Calculated properties

V_O with 2 added F near the a-Al2O3/a-SiO2 interface, 1.7 Å into the amorphous SiO2 from interface 1 / TASK (remark: one site in one model; includes a wider rearrangement of the stack; the same calculation in HSE06 missed its lab check) / transition level above valence band of amorphous Al2O3 (+1/0): 0.09 eV